First-principles data

| Compound | Symmetry | Theory | Energy relative to the Cm ordering with 57% unlike pairs [meV per atom] |
|---|---|---|---|
| YGaAlN3 | P21 | PBE | -2.689 |